Simulation summary

W (Im-3m), Bi substituting for W, 1 in 32
functional: GGA-PBEsol
density of states N(E) averaged over approximately E_F ± 0.4 eV: 0.504 states/eV per atom

Ta6Mo (I4/mmm)
functional: r²SCAN
density of states N(E) averaged over approximately E_F ± 0.4 eV: 1.131 states/eV per atom

W2N3 (Cm), Sn substituting for W (site 1 of 3), 1 in 12
functional: r²SCAN+rVV10
density of states N(E) averaged over approximately E_F ± 0.4 eV: 0.190 states/eV per atom

Co5Sn7 (I4mm)
functional: r²SCAN
density of states N(E) averaged over approximately E_F ± 0.4 eV: 0.568 states/eV per atom

CaPd12 (P6/mmm), Co substituting for Pd (10-fold site), 1 in 36
functional: GGA-PBEsol
density of states N(E) averaged over approximately E_F ± 0.4 eV: 1.372 states/eV per atom
electron spin polarization in an energy window around E_F: -6.98 %
largest local magnetic moment (spin contribution): 2.137 Bohr magnetons

Hf3UN4 (Pm-3m)
functional: LDA
density of states N(E) averaged over approximately E_F ± 0.4 eV: 0.528 states/eV per atom
G_Hill: 173.1 GPa
E_Hill: 433.5 GPa
maximum zone-centre vibrational frequency of the computational cell: 522.9 cm⁻¹
mixing energy relative to UN and HfN in the Fm-3m structure: -13.03 meV/atom
ν_VRH: 0.252

Pt3Au (Pm-3m), Fe substituting for Au, 1 in 8
functional: r²SCAN
density of states N(E) averaged over approximately E_F ± 0.4 eV: 0.929 states/eV per atom
electron spin polarization in an energy window around E_F: -6.78 %
total magnetic moment per cell: 5.07 Bohr magnetons
largest local magnetic moment (spin contribution): 3.572 Bohr magnetons

ordered Mg0.5Zn0.5La2 (P4/mmm), Sn_Mg defect, substituted fraction x = 1/4
functional: rev-vdW-DF2
remark: doubtful: it relaxed to a cell whose proportions differ from the given one's by over 8%
density of states N(E) averaged over approximately E_F ± 0.4 eV: 1.211 states/eV per atom

NbIrCo4 (F-43m), Mn_Co defect, substituted fraction x = 1/16
functional: HSE
remark: doubtful: the run may have ended in a false, metastable or unconverged electronic or spin state
density of states N(E) averaged over approximately E_F ± 0.4 eV: 0.198 states/eV per atom
electron spin polarization in an energy window around E_F: -25.22 %

CaAg6Ga4 (P-6m2), Zn_Ga defect (10-fold site), 25% Zn-doped
functional: r²SCAN
density of states N(E) averaged over approximately E_F ± 0.4 eV: 0.333 states/eV per atom

Zr6C5 (C2/m)
functional: LDA
density of states N(E) averaged over approximately E_F ± 0.4 eV: 0.300 states/eV per atom

ordered Ta0.6Nb0.4 (I4/mmm)
functional: HSE
density of states N(E) averaged over approximately E_F ± 0.4 eV: 1.138 states/eV per atom

CuGaSn2O6 (R3), Pb_Ga defect, substituted fraction x = 1/4
functional: GGA-PBEsol
density of states N(E) averaged over approximately E_F ± 0.4 eV: 0.605 states/eV per atom

MgHfAl2 (P4/mmm), Mg_Hf^{0} defect, calculated in a cell of 32 atoms
functional: r²SCAN
density of states N(E) averaged over approximately E_F ± 0.4 eV: 0.321 states/eV per atom

Co2PtNi2Al5 (P4mm), V_Al^{0} defect (next to 4 Co and 4 Ni), calculated in a cell of 40 atoms
functional: mBEEF
density of states N(E) averaged over approximately E_F ± 0.4 eV: 0.404 states/eV per atom

RuIrCo (I4mm), Au_Ru defect, substituted fraction x = 1/9
functional: GGA-PBEsol
density of states N(E) averaged over approximately E_F ± 0.4 eV: 1.237 states/eV per atom
electron spin polarization in an energy window around E_F: -2.86 %
total magnetic moment per cell: 9.706 Bohr magnetons
largest local magnetic moment (spin contribution): 1.104 Bohr magnetons

Mn2Al5 (R-3m)
functional: BLYP
density of states N(E) averaged over approximately E_F ± 0.4 eV: 0.412 states/eV per atom

Y3Pd4Ga4 (C2/m), Ga_Pd^{0} defect (9-fold site), calculated in a cell of 33 atoms
functional: r²SCAN
remark: doubtful: the average over energy may be far from the value at the Fermi level itself, and can even change the other way
density of states N(E) averaged over approximately E_F ± 0.4 eV: 0.509 states/eV per atom

ordered Ta0.5Nb0.5MoC (P3m1), Sc_Ta defect, substituted fraction x = 1/4
functional: HSE12s
density of states N(E) averaged over approximately E_F ± 0.4 eV: 0.297 states/eV per atom

ZrCo2Zn (P4/mmm), Cd substituting for Zn, 1 in 8
functional: HISS
density of states N(E) averaged over approximately E_F ± 0.4 eV: 0.168 states/eV per atom

Au4In7Bi (P-43m), V_In^{0} defect (site 2 of 3), calculated in a cell of 24 atoms
functional: HSE
density of states N(E) averaged over approximately E_F ± 0.4 eV: 0.312 states/eV per atom

Sn2TiTe3Se3 (P1)
functional: rev-vdW-DF2
density of states N(E) averaged over approximately E_F ± 0.4 eV: 0.608 states/eV per atom
mixing energy relative to Sn2TiSe6 and Sn2TiTe6 in the P-31m structure: -2.263 meV/atom

CrNi14Ga (P4/mmm), neutral Ni vacancy (site 3 of 5), 32-atom cell
functional: GGA-PBEsol
density of states N(E) averaged over approximately E_F ± 0.4 eV: 1.477 states/eV per atom
electron spin polarization in an energy window around E_F: -24.74 %
total magnetic moment per cell: 11.37 Bohr magnetons
largest local magnetic moment (spin contribution): 0.996 Bohr magnetons

In2TaNbN4 (P-6m2)
functional: r²SCAN
density of states N(E) averaged over approximately E_F ± 0.4 eV: 0.058 states/eV per atom